Nb7Ga24Sb (P4/mmm) / r2SCAN meta-GGA / cell volume per atom 16.2 Å^3/atom